First-principles data

In experiments on Tc (P63/mmc), the bulk modulus is 281 GPa (hcp, polycrystal, 298 K). According to r2SCAN, hcp technetium has a B0 of 319 GPa.
At the r2SCAN level, the zirconium zinc oxide Zr4Zn2O (Fd-3m) shows a B0 of 131 GPa.